formula; case; functional; remark; Bader topological charge of Ar [e]; largest shift in position of a host atom [Å]; energy cost of deforming the glass [eV]
amorphous-phase Si₄O₅N₂; one Ar atom, most favorable site in one cell, center to nearest glass atom 3.15 Å before insertion, shortest contact after insertion 3.17 Å for Ar–O, no thermal motion; r2SCAN+rVV10; a learned potential made the glass; 0.00; 0.02; 0.00
hydrogenated amorphous silicon carbide (SiC:H) with 42% H (modelled as Si40C44H60); one Ar atom, at one cell's bottleneck, in a ring of 9 Si and 9 C atoms, centred 1.56 Å from the nearest atom of the undisturbed glass, closest contact Ar to H 2.09 Å, at the transition state; r2SCAN+rVV10; the glass is a bond-switching model; -0.03; 1.26; 1.27
densified non-crystalline SiO₂; one Ar atom, at the transition state in the bottleneck of one simulation cell, within a ring of 9 Si and 9 O, centered 1.99 Å from the nearest atom of the unperturbed glass, shortest contact Ar···O 2.54 Å; r2SCAN+rVV10; the glass is a bond-switching model; -0.01; 0.60; 0.98
hydrogen-free silicon oxycarbide glass with 9 atomic percent carbon (simulated as Si₄₂C₁₀O₆₄); one Ar atom, at the transition state in the bottleneck of one simulation cell, within a ring of 7 Si and 7 O, centered 2.26 Å from the nearest atom of the unperturbed glass, shortest contact Ar···O 2.60 Å; r2SCAN+rVV10; the glass is a bond-switching model; -0.01; 0.35; 0.39
organosilicate glass (SiCOH) with CH2 as a quarter of its bridges (modelled as Si32C16O48H32); one Ar atom, at one cell's lowest site, centred 2.75 Å from the nearest atom of the undisturbed glass, closest contact Ar to H 2.85 Å, at rest; r2SCAN+rVV10; the glass is a bond-switching model; 0.00; 0.13; 0.00
amorphous Nb2O5; one Ar atom, at one cell's bottleneck, in a ring of 7 Nb and 7 O atoms, centred 1.86 Å from the nearest atom of the undisturbed glass, closest contact Ar to O 2.46 Å, at the transition state; r2SCAN+rVV10; "a learned potential made the glass; bonds of the glass change"; -0.01; 0.84; 1.32
amorphous organosilicate dielectric (SiCOH) averaging 0.67 methyl groups per silicon atom (simulated as Si₂₇C₁₈O₄₅H₅₄); one Ar atom, most favorable site in one cell, center to nearest glass atom 2.81 Å before insertion, shortest contact after insertion 2.90 Å for Ar–H, no thermal motion; r2SCAN+rVV10; the glass is a bond-switching model; 0.00; 0.13; 0.01
amorphous-phase TiO₂; one Ar atom, most favorable site in one cell, center to nearest glass atom 2.11 Å before insertion, shortest contact after insertion 2.61 Å for Ar–O, no thermal motion; r2SCAN+rVV10; a learned potential made the glass; -0.02; 0.53; 0.50